{"formula": "HfO2", "sg": "Pca2_1", "case": "In replacing Hf, charge 0, spin 1/2, about C1 symmetry, nucleus: Hf with 7 O at 2.04 to 2.22 Å, 2.04 Å from the atom with the most spin", "xc": "DD-PBE0 on HSE06 geometries", "remark": "a lower, rearranged state exists; the electron may be partly the host's own", "Voronoi spin population of the atom [electrons]": -0.018}